Simulation summary

| compound | symmetry | case | theory | remark | enthalpy of formation [eV/atom] |
|---|---|---|---|---|---|
| LiMg2 | P63/mmc | - | PBE+D3(BJ) | - | -0.04 |
| GeBiSbSe4 | No. 160 | - | rev-vdW-DF2 | - | -0.29 |
| Sc2Ge2S5 | P-3m1 | - | LAK | doubtful: it includes the strain energy of another functional's geometry | -1.19 |
| CuPdSiGe3 | No. 160 | - | DFT (PBE) | - | -0.02 |
| Al4GaB7N12 | P3m1 | - | DFT (PBEsol) | - | -0.96 |
| Al3Ga2InAs2P4 | No. 8 | - | PET-OMat-S (machine-learned potential) | - | -0.44 |
| Ge2SiP3 | Cm | - | PBE+D3(BJ) | - | -0.05 |
| Cs3RbBr2I2 | I4mm | - | DFT (PBEsol) | - | -1.77 |
| GaTlSeTe | No. 156 | 2D sheet, number of layers: 1 | PBE+D3(BJ) | - | -0.15 |
| Ta2ZrSi6 | No. 21 | - | MS2 | doubtful: it includes the strain energy of another functional's geometry | -0.38 |
| ordered Sn0.125Ge0.25Si0.625 | No. 38 | - | PET-OMat-S (machine-learned potential) | - | 0.07 |
| ScHfCo2 | Fm-3m | - | BLYP | doubtful: it includes the strain energy of another functional's geometry | -0.45 |
| CuInSTe | R3m | - | DFT (PBEsol) | - | -0.29 |
| GaB3N2P2 | No. 8 | - | DFT (r2SCAN) | - | -0.21 |
| GaAl3In2Y2O12 | No. 146 | - | SevenNet-l3i5+D3(BJ) (machine-learned potential) | - | -2.60 |
| TiHf2ZrO8 | No. 21 | - | DFT (PBEsol) | doubtful: it includes the strain energy of another functional's geometry | -3.39 |